[harmonic transition-state theory on rev-vdW-DF2] the reaction CH2CO* → CHCO* + H* on Ru(10-15) (remark: this method missed its lab check on barriers): log10 of the forward rate constant in s⁻¹ (200 °C) = 9.6, log10 of the forward rate constant in s⁻¹ (300 °C) = 10.2, log10 of the forward rate constant in s⁻¹ (400 °C) = 10.7, log10 of the backward rate constant in s⁻¹ (300 °C, per site at unit coverages) = 5.4, log10 of the reaction probability per collision from the gas (300 °C) = 0.0
[LAK on r2SCAN geometries] amorphous Ga2O3, Ga atom (neighbours O at 1.84, 1.85, 1.86 and 1.95 Å; nearest metal Ga at 2.95 Å; 2.09 Å from the defect) at an O vacancy (charge +1; the missing O was bonded to 4 Ga; nearest metals Ga at 1.7 Å, Ga at 2.1 Å, Ga at 2.2 Å, Ga at 2.3 Å and Ga at 3.3 Å) (remark: not checked against measurements; a learned potential made the glass; the isotropic part lacks core polarization; this form is never the stable one in HSE06): isotropic ⁶⁹Ga hyperfine coupling = 91.0 MHz, principal ⁶⁹Ga hyperfine value (smallest in size) = 78.0 MHz, principal ⁶⁹Ga hyperfine value (middle in size) = 79.0 MHz, principal ⁶⁹Ga hyperfine value (largest in size) = 115 MHz
[ωB97M-V//r2SCAN+rVV10] non-crystalline ZrF4, reaction Zr* + 4 F* + 2 SiCl4(g) → Zr vacancy + ZrF2Cl2(g) + 2 SiFCl3(g) at a top Zr atom (originally bonded to 6 F), cell area 1.39 nm² (remark: r2SCAN+rVV10 missed its lab check on which materials etch; one site of one small amorphous model): overall reaction energy per atom removed = 2.37 eV
[r2SCAN meta-GGA] Pd at the Σ5 (210)[001] symmetric tilt grain boundary in bcc Mo, substituting for Mo on the boundary plane, one solute atom per 0.89 nm² (remark: this method missed its lab check): segregation energy from a substitutional site in bulk Mo (negative if bound) = -1.00 eV
[r2SCAN meta-GGA] titanium(III) nitride [Fm-3m], O interstitial, most stable position, O coordination: 4 Ti + 4 N (remark: rough, from a coarse k-mesh): relaxation volume = 12.2 Å³
[ωB97M-V//ωB97X-D3(BJ)] gaseous SnCl(OtBu), name: (tert-butoxo)chlorotin (remark: not checked against measurements): adiabatic ionization energy = 8.94 eV
[vdW-DF2] MeOH adsorbed on bare β-Mo2N(001), undissociated, 0.69 molecules/nm² (remark: the surface is metastable, as it has a lower form): shortest bond from adsorbate O to surface Mo = 2.32 Å
[r2SCAN+rVV10] adsorbed WF6 on bare amorphous InGaZnO4, undissociated, 0.86 molecules/nm² (remark: partly dissociated, with a bond stretched by over 18%; one small patch, and a learned potential made the glass; a bond of the surface opens): deformation energy of the surface = 3.85 eV, deformation energy of the adsorbate = 5.06 eV, interaction energy of the deformed adsorbate and surface = -11.47 eV, nonlocal dispersion term of the adsorption energy = -0.33 eV
[r2SCAN+rVV10] bare C54-TiSi2(001), reaction [C4H9O3P]H* + Hf(NMe2)4 → [C4H9O3P]Hf(NMe2)3* + HNMe2 (Hf(NMe2)4 = tetrakis(dimethylamido)hafnium) at a full inhibitor layer of butylphosphonic acid (bound by BuPO3H2 → PC4H10O3* + H*; 3.8 per nm²), less one molecule per cell,, 1.57 nm² cell (remark: not checked against measurements; a chelated product may be lower; the slab has a lower form): reaction energy (from the separated reactants to the adsorbed products) = -2.12 eV, reaction energy (from the separated reactants to the separated products) = -1.98 eV
[HSE06 on r2SCAN geometries] amorphous In-Ga-Zn oxide (In:Ga:Zn = 1:2:1), Ga atom (with a share of the trapped electrons; neighbours O at 1.83, 1.89 and 1.91 Å; nearest metal In at 2.92 Å; 1.68 Å from the defect) at an O vacancy (charge 0; the missing O was bonded to 1 In and 2 Ga; nearest metals In at 1.6 Å, Ga at 1.7 Å, Ga at 2.9 Å, In at 3.1 Å and Zn at 3.4 Å) (remark: such values missed their lab check; a learned potential made the glass; includes a lasting rearrangement of the glass): quadrupole coupling C_Q of ⁷¹Ga = 21.0 MHz, field-gradient asymmetry η = 0.69
[harmonic transition-state theory on rev-vdW-DF2] CH2NH(a) → CH2(a) + NH(a) on the rhodium (111) surface (remark: this method missed its lab check on barriers): log10 of the forward rate constant in s⁻¹ (200 °C) = 0.2, log10 of the forward rate constant in s⁻¹ (300 °C) = 2.6, log10 of the forward rate constant in s⁻¹ (400 °C) = 4.3, log10 of the backward rate constant in s⁻¹ (300 °C, per site at unit coverages) = -1.1, log10 of the reaction probability per collision from the gas (300 °C) = -0.7
[RPA+rSE@PBEsol//r2SCAN+rVV10] H2S/Si(111):Cl, with each top-layer Si bonded to a single Cl, undissociated, 0.87 molecules/nm² (remark: not checked against measurements): adsorption energy (negative if bound) = -0.15 eV
[ωB97X-D3(BJ)] gaseous AlClBr2, name: dibromochloroaluminium: zero-point energy = 0.113 eV
[RPBE on rescaled r2SCAN geometries] iridium [Fm-3m], unsupported 4.04-nm-thick nanosheet with (100) faces, made, 21 monolayers, 300 K, transport along [011] (remark: not checked against measurements; a lower magnetic state may have been missed): ballistic conductance per width = 88.3 G₀/nm, ballistic conductance per cross-sectional area = 1.68 ×10¹⁵ S/m², ratio to the bulk's ballistic conductance per area = 0.841, ratio to the bulk's conductivity (at the same constant relaxation time) = 0.729
[HSE06//r2SCAN+rVV10] germanium (100) surface, initially bare with p(2×2) buckled dimers, with 9.4 × 10¹⁴ N atoms/cm² adsorbed, reaction N(g) → N(surface), cell area 1.28 nm² (remark: r2SCAN+rVV10 missed its lab check on metals; a rebuilt layer, which a real surface needn't reach): mean reaction energy (from zero up to this coverage) = -4.64 eV
[r2SCAN with semicore states] amorphous In-Ga-Zn oxide (In:Ga:Zn = 2:1:2), O atom (bonded to 2 In and 2 Zn at 1.94 to 2.26 Å) (the lower in coupling of 2 such), defect-free, quenched sample 1 (remark: such values missed their lab check; a learned potential made the glass; the sign means little, as η is near 1): quadrupole coupling C_Q of ¹⁷O = -1.98 MHz